Simulation summary

At the rev-vdW-DF2 level, solid Os(C7H8)(C6H8) (C7H8 has SMILES Cc1ccccc1, C6H8 has SMILES C1=CCCC=C1) (hypothetical P-1 molecular crystal with 2 formula units in the primitive cell, packing taken from the Ru analog) shows a mean Os-C bond length of 2.212 Å, a shortest intermolecular H-H contact of 2.11 Å, a shortest intermolecular C-H contact of 2.71 Å and a shortest intermolecular C-C contact of 3.45 Å. At the HSE06 ΔSCF on r2SCAN+rVV10 geometries level, a C atom (in CH3In; bonded to 3 H and In) of reacted InMe3 (split into CH3In (on Si) and 2 × CH3 (on Si)) on (2×1)-reconstructed Si(100) surface with each dimer atom capped by one H (at a coverage of 0.85/nm²) (remark: not checked against measurements; other products may be lower) shows a core-level C 1s binding-energy shift (relative to C bonded to 3 H and In in gaseous InMe3) of -1.05 eV. At the PBEsol ΔSCF on r2SCAN+rVV10 geometries level, an F atom (in F5W; bonded to W; one of 5 alike) of reacted WF6 (split into F5W (on O) and F (on Si)) on amorphous SiO2 with 4.1 OH per nm² (coverage 0.69 per nm²) (remark: not checked against measurements; one small patch, and a learned potential made the glass; the surface is metastable, as it has a lower form; other products may be lower; less sure, as electrons probably drifted into a level that the hole pulls down) shows a core-level F 1s binding-energy shift (relative to F bonded to W in gaseous WF6) of -1.29 eV. At the r2SCAN-D4//ωB97X-D3(BJ) level, gaseous Mg(OEt) (name: ethoxomagnesium) (remark: not checked against measurements) shows a vertical ionization energy of 7.48 eV, an adiabatic ionization energy of 7.34 eV, a vertical electron affinity of 1.00 eV, an adiabatic electron affinity of 1.10 eV and an anion vertical detachment energy of 1.14 eV. According to r2SCAN+rVV10//rev-vdW-DF2, the reaction CH3N(CH2)CH3* → CH3N(CH)CH3* + H* on Al-terminated Al3Ti(110) (remark: the same calculation in rev-vdW-DF2 missed its lab check) has an activation barrier from the adsorbed reactant of 1.02 eV. According to HSE06 on r2SCAN+rVV10 geometries, a rutile (110) TiO2/GeO2 SL (1 and 3 cation planes in turn, stress-free, space group Pmmm) (remark: not checked against measurements) has a computed band gap of 3.3 eV. At the HSE06 level, substitutional boron on the indium site (BIn) in InAl7N8 in #8 (ordered structure, atoms exchanged with the bulk elements) (remark: not checked against measurements) shows a formation energy with Fermi level in mid gap of -1.44 eV, a most stable charge with Fermi level in mid gap of 0.00 e, a formation energy with Fermi level at valence band top (charge +2) of -1.50 eV and a formation energy with Fermi level at valence band top (charge 0) of -1.44 eV. At the r2SCAN+rVV10 level, the removal of one surface atom as GeF2(g) on initially bare Ge(100), with buckled dimers (p(2×2)), after adsorbing 4.7 HF per nm² (1.28 nm² cell) (remark: not checked against measurements; a rebuilt layer, which a real surface needn't reach; an upper bound) shows a removal energy (at the easiest site found, with any ligands taken from the surface) of 2.43 eV. At the PBE0-D3(BJ) on r2SCAN+rVV10 geometries level, the reaction Si-O + HBr → Si-Br + H-O of one molecule with one Si-O bond in organosilicate glass (SiCOH) with CH2 as a quarter of its bridges (modelled as Si32C16O48H32) (lowest found in a search over such bonds) (remark: barely checked against measurements; the glass is a bond-switching model; probably about 0.2 eV too low, to judge by coupled cluster on molecules; the attacked bond doesn't fully break) shows a transition-state energy (relative to the free gas and the empty glass) of 0.79 eV. At the one-shot HSE06 on r2SCAN+rVV10 orbitals and geometries level, a free-standing (001) film of 10 cation layers cut from α-PbO2-type (Pbcn) TiO2 (indexed on a 4.5 × 5.5 × 4.9 Å cell, bare) (remark: not checked against measurements; the k-mesh can miss a band edge) shows an ionisation energy (mean of both faces) of 7.96 eV. At the r2SCAN-D4//ωB97X-D3(BJ) level, the gas-phase dissociative electron attachment e⁻ + BMe2(OMe) → BMe2⁻ + OCH3 (remark: not checked against measurements) shows a thermochemical threshold energy at 0 K of 5.63 eV. At the HSE06 on r2SCAN geometries level, an In atom (bonded to 6 O; 2.40 Å from the defect) at an O vacancy (charge +2; the missing O was bonded to 3 In and 1 Ga; nearest metals In at 2.2 Å, Ga at 2.2 Å, In at 2.4 Å, In at 2.9 Å and Zn at 3.5 Å) in am-InGaZnO4 (remark: such values missed their lab check, which had only other elements; a learned potential made the glass) shows a quadrupole coupling C_Q of ¹¹⁵In of -142 MHz. At the RPBE level, interstitial Si in CoSi in P213 (remark: not checked against measurements; its lowest form is Si on Co's site plus Co interstitial) shows an effective formation energy (stoichiometric crystal at 300 °C) of 5.82 eV and a binding energy (positive if they attract) (Si on Co's site and Co interstitial) of 1.92 eV. According to RPBE//rev-vdW-DF2, NH3 adsorbate on Al-terminated γ-TiAl (110) (remark: the same calculation in rev-vdW-DF2 missed its lab check on binding energies) has a harmonic free energy of adsorption at 10 Pa (200 °C) of 0.52 eV, a harmonic free energy of adsorption at 10 Pa (300 °C) of 0.73 eV and a harmonic free energy of adsorption at 10 Pa (400 °C) of 0.94 eV. At the r2SCAN+rVV10 on rev-vdW-DF2 geometries level, an ordered monolayer of the thiol C10H5F17S (R-SH → RS* + ½ H2, R = 1H,1H,2H,2H-perfluorodecyl) on adsorbate-free Ru(0001) surface (areal density 2.65 nm⁻², 1-molecule supercell) (remark: not checked against measurements) shows a reaction energy per molecule (from the uncoated surface and the gas, negative if favourable) of -3.19 eV and a work function of the uncoated surface of 5.18 eV. According to ωB97M-V//PBE0-D3(BJ), the gas-phase reaction CoCp(vtms)(CO) → CoCp(vtms) + CO (vtms: vinyltrimethylsilane) (remark: this method missed its lab check; the functionals disagree widely) has a bond dissociation enthalpy at 298 K of 74.5 kJ/mol, a Gibbs energy of reaction at 298 K and 1 bar of 21 kJ/mol, a Gibbs energy of reaction at 500 K and 1 bar of -15 kJ/mol and a Gibbs energy of reaction at 700 K and 1 bar of -52 kJ/mol.